Simulation summary

Within PBE0-D3(BJ) on r2SCAN+rVV10 geometries, one Kr atom in amorphous InGaZnO4 (at one cell's lowest site, centred 2.27 Å from the nearest atom of the undisturbed glass, closest contact Kr to Zn 2.65 Å) (remark: not checked against measurements; a learned potential made the glass; bonds of the glass change) is found to have a solution energy (from the free gas, negative if bound) of 1.74 eV. An O atom (bonded to 1 Ga and 2 Zn at 1.82 to 2.10 Å) in non-crystalline Ga-Zn oxide of metal composition Ga:Zn = 2:1 (sample 5, generated by quenching, no defect introduced) was studied in r2SCAN meta-GGA (remark: such values missed their lab check; a learned potential made the glass; the sign means little, as η is near 1), where its quadrupole coupling C_Q of ¹⁷O equals -4.92 MHz and its field-gradient asymmetry η equals 0.96. Within r2SCAN meta-GGA, a periodically ordered alloy containing 1 Mg_Mo per 16 Mo lattice sites in Mo in Im-3m, #229 (charge-neutral Mo15Mg cell with Pm-3m symmetry, uniaxial tensile loading along [100], all other stress components relaxed to zero) is found to have a volume change (at 13.6% tensile strain) of 5.2 %, a volume change (at 15% tensile strain) of 5.5 % and a volume change (at 17.5% tensile strain) of 5.7 %. C on Si's site next to Zn on Si's site in diamond cubic Si in Fd-3m (in its lowest form at each charge) was studied in DD-r2SCAN, where its lowest principal value of the elastic dipole (positive if it expands the crystal) (charge -1, Fermi level at the valence band top) equals -19.3 eV, its middle principal value of the elastic dipole (positive if it expands the crystal) (charge -1, Fermi level at the valence band top) equals -12.5 eV and its highest principal value of the elastic dipole (positive if it expands the crystal) (charge -1, Fermi level at the valence band top) equals -9.1 eV.